formula	system	theory	remark	energy referenced to the polar Pca21 film [meV per formula unit]
P42/nmc-phase Hf0.5Zr0.5O2 whose cation sites are 6.25% Al and whose O sites are 1.56% vacant, the vacancies compensating the dopant	0% biaxial strain relative to the polar phase's (001) plane, lowest-energy orientation for this phase, one Hf15Zr15Al2O63 SQS cell	LDA	the same calculation in r2SCAN+rVV10 missed its lab check; the tetragonal cell is distorted, and is tetragonal only on average	9.5